First-principles data

crystal  system  functional  remark  ⁷¹Ga QCC (C_Q) [MHz]  quadrupole asymmetry parameter η
amorphous InGaZnO4 (cooled at 3 K/ps)  Ga atom (bonded to 4 O; 3.78 Å from the defect) at interstitial H (charge -1; as a hydroxyl; nearest metals Ga at 2.3 Å, Ga at 2.5 Å, In at 2.7 Å, In at 2.9 Å and Ga at 2.9 Å)  DFT-r2SCAN  such values missed their lab check; a learned potential made the glass; it may ionize in a larger cell; metals trap two of the electrons, and in HSE06 such forms are almost never as stable as charge +1; includes a lasting rearrangement of the glass  22.6  0.58